## Mg$_3$Y$_3$Au$_2$Al (P$\bar{6}$2m, #189), neutral magnesium self-interstitial, 27-atom cell, chemical potentials of the pure elements
hybrid DFT (HSE06) results
remark: doubtful: it includes the strain energy of another functional's geometry
formation enthalpy: 2.3 eV

## Y$_{10}$Sn$_3$As$_3$ (P$\bar{6}$2m, #189), neutral tin monovacancy, 32-atom cell, chemical potentials of the pure elements
PET-MAD-S 1.6 (machine-learned potential) results
formation enthalpy: 3.0 eV

## CdAs2 (P41212), neutral As vacancy (site 1 of 2), 24-atom cell, As-rich
PET-MAD-S 1.6 (machine-learned potential) results
formation enthalpy: 1.5 eV

## V$_8$GaC$_4$ (P$\bar{1}$, #2), neutral vanadium monovacancy (site 2 of 4), 26-atom cell, chemical potentials of the pure elements
r2SCAN-L results
remark: doubtful: it includes the strain energy of another functional's geometry
formation enthalpy: 3.3 eV

## SrPd4Bi2 (I4/mcm), neutral Pd-on-Bi antisite, 28-atom cell, from the pure elements
r2SCAN+D3(BJ)-ATM+SOC results
remark: doubtful: it includes the strain energy of another functional's geometry
formation enthalpy: 0.9 eV

## Ti$_2$Pt$_3$S$_5$Se$_5$ (P3m1, #156), neutral sulfur monovacancy (site 3 of 5), 45-atom cell, chemical potentials of the pure elements
DFT (r2SCAN) results
remark: doubtful: it includes the strain energy of another functional's geometry
formation enthalpy: 1.9 eV

## MgLa$_2$Cu$_3$Zn$_4$ (P$\bar{4}$m2, #115), neutral zinc monovacancy (site 2 of 3), 40-atom cell, chemical potentials of the pure elements
r2SCAN+SOC results
remark: doubtful: it includes the strain energy of another functional's geometry
formation enthalpy: 1.2 eV

## K$_2$MgCoH$_6$ (P$\bar{3}$, #147), neutral potassium self-interstitial, 30-atom cell, chemical potentials of the pure elements
DFT (PBEsol) results
formation enthalpy: 1.9 eV

## AgCu$_{19}$ (P$\bar{1}$, #2), neutral copper monovacancy (site 3 of 10), 40-atom cell, Ag-rich growth conditions
hybrid DFT (HSE06) results
remark: doubtful: it includes the strain energy of another functional's geometry
formation enthalpy: 1.0 eV

## Zr2VNi3 (R-3m), neutral Zr-on-V antisite, 24-atom cell, from the pure elements
DFT-LDA results
remark: doubtful: it includes the strain energy of another functional's geometry
formation enthalpy: 0.0 eV

## Y$_2$AgGe$_2$ (P4/mbm, #127), neutral silver on the yttrium site, 30-atom cell, chemical potentials of the pure elements
DFT (PBEsol) results
remark: doubtful
formation enthalpy: 3.0 eV

## InAlSb2 (P-4m2), neutral In vacancy, 32-atom cell, from the pure elements
DFT (r2SCAN) results
remark: doubtful
formation enthalpy: 2.7 eV